[r2SCAN+U] Na3VCO7P (space group No. 11): average Bader charge of Na = 0.89 e, average Bader charge of V = 1.55 e, average Bader charge of C = 2.33 e, average Bader charge of P = 3.87 e, average Bader charge of O = -1.49 e
[r2SCAN meta-GGA] Ga2Ba2Ge2As (space group No. 12): average Bader charge of Ba = 1.28 e, average Bader charge of Ga = 0.05 e, average Bader charge of Ge = -0.62 e, average Bader charge of As = -1.41 e